Computed values

- rhombohedral V2NbHfC4 (R3m, #160): rev-vdW-DF2 density of states within about 0.4 eV of the Fermi energy 0.415 states/eV per atom